Computed values

We ran HISS on V_O+H+F near the interface of amorphous HfO2 on amorphous InGa3Zn2O8 (0.7 Å into the amorphous InGa3Zn2O8 from interface 1) (remark: one site in one model; includes a wider rearrangement of the stack; the passivant doesn't stay bonded at the defect; not checked against measurements) and found that its binding energy (positive if bound) relative to a free H atom and a free F atom (charge +1 before and after) is 6.78 eV.
We ran HSE06 on V_O+H+F near the interface of amorphous SiO2 on amorphous InGaZnO4 (0.8 Å into the amorphous InGaZnO4 from interface 1) (remark: one site in one model; a lower structure may be missing; not checked against measurements) and found that its binding energy (positive if bound) relative to a free H atom and a free F atom (charge +2 before and after) is 8.03 eV, its binding energy (positive if bound) relative to a free H atom and a free F atom (Fermi level at the VBM of amorphous InGaZnO4) is 8.03 eV, its binding energy (positive if bound) relative to a free H atom and a free F atom (Fermi level at mid-gap of amorphous InGaZnO4) is 8.03 eV and its binding energy (positive if bound) relative to a free H atom and a free F atom (Fermi level at the CBM of amorphous InGaZnO4) is 8.03 eV.